Calculated properties

H2Pd3 (R-3c)
functional: r2SCAN meta-GGA
net magnetization: 0.0 μB per atom

RuSF2 (R-3m)
functional: r²SCAN+rVV10
net magnetization: 0.0 μB per atom

N27Sc10Ti13 (C2/m)
functional: DFT (PBEsol)
net magnetization: 0.0 μB per atom

AlFeO6Rh2 (Cm)
functional: r²SCAN+U
net magnetization: 0.0 μB per atom

In2Si2Sn3 (Pm)
functional: r2SCAN meta-GGA
net magnetization: 0.0 μB per atom

As4La3 (C2/m)
functional: r²SCAN+rVV10
net magnetization: 0.0 μB per atom

Mn2S4V (P4122)
functional: r²SCAN+rVV10
remark: the magnetic order is undecided
net magnetization: 0.9 μB per atom

InOs2Ta (Fm-3m)
functional: r2SCAN meta-GGA
net magnetization: 0.0 μB per atom

CsSbSr (P4/nmm)
functional: r²SCAN+rVV10
net magnetization: 0.0 μB per atom

K2O (I41/amd)
functional: r2SCAN meta-GGA
net magnetization: 0.0 μB per atom

Bi2O7W (Cm)
functional: r²SCAN+rVV10
net magnetization: 0.0 μB per atom

ZnZrTe3 (P21/m)
functional: r²SCAN+rVV10
net magnetization: 0.0 μB per atom

Sc4Pt5Si3 (Pm)
functional: r2SCAN meta-GGA
net magnetization: 0.0 μB per atom

MoNi2O6 (Pbcn)
functional: r²SCAN+U
net magnetization: 0.0 μB per atom

KO3P (Pbcm)
functional: r²SCAN+rVV10
net magnetization: 0.0 μB per atom

MoReOs8 (Amm2)
functional: r2SCAN meta-GGA
net magnetization: 0.0 μB per atom